DFT results

We ran PBEsol+SOC on Cd₂SSe [P4/mmm] (-0.8% uniaxial strain along [001]) and found that its volume is 20.9 Å3/atom. We ran PBEsol on In₂GaScO₆ [R3] and found that its effective mass of electrons is 0.28 m_0. When AlScO₃ [R3] is calculated with PBE (remark: doubtful: it includes the strain energy of another functional's geometry), the formation enthalpy is -3.12 eV/atom. We ran PBE on Pb6OTe5 [C2/m] (-2.4% biaxial strain in the (001) plane) and found that its cell parameter a is 22.94 angstrom, its unit-cell parameter b is 4.445 angstrom, its unit-cell edge length c is 7.963 angstrom, its theoretical density is 8.203 g/cm³, its mean nearest-neighbor separation is 2.941 angstrom and its shortest O–X distance (X in the first shell) is 2.359 angstrom. When AuAgZn2 [Fm-3m] (+2.4% biaxial strain in the (001) plane) is calculated with PBE (remark: without LO-TO splitting), the highest phonon wavenumber at q = 0 (without LO–TO splitting) is 172 cm⁻¹. When MoSeS [P3̄m1] (+0.8% biaxial strain in the (0001) plane) is calculated with rev-vdW-DF2, the hole effective mass m_h* harmonically averaged over directions is 0.814 m_0, the energy relative to the unstrained structure is 1.657 meV atom⁻¹ and the mean in-plane stress (negative in compression) is 1.886 GPa. We ran PBE on Ti₉ZrGe₆ [Amm2] (at 6 GPa) and found that its calculated electronic band gap is 0.00 eV. When TaMoNbWN4 [Pmm2] (+4.5% shear strain between [100] and [010]) is calculated with PBEsol, the electronic DOS in a window of about ±0.2 eV centered on the Fermi energy is 0.395 states/eV per atom. We ran HSE06@PBE on CaMgOS [Cm] (remark: doubtful: the cells may differ in a second way, such as a distortion that only some of them made, so their differences needn't come from the stated change) and found that its calculated electronic band gap is 4.02 eV. When CaCu5 [P6/mmm] (+0.5% biaxial strain in the (0001) plane) is calculated with PBEsol, the volume is 14.6 Å3/atom. We ran MACE-MPA-0 (machine-learned potential) on Fe2CoPdNi4 [C2/m] (+1.5% uniaxial strain along [010], other dimensions held) and found that its energy relative to the unstrained structure is 2.166 meV atom⁻¹ and its uniaxial normal stress (compression negative) is 3.813 GPa. We ran EAM (force field) on CoAu4 [P-1] and found that its elastic Debye temperature θ_D is 192.1 K.